Ti2ZrYP2 [I4mm, tetragonal]; HSE12s; density of states within about 0.2 eV of the Fermi energy: 0.537 states/eV per atom
YBa3 [Fm-3m, cubic]; MS2; density of states within about 0.2 eV of the Fermi energy: 1.341 states/eV per atom; average Fermi velocity: 2.759 10⁵ m/s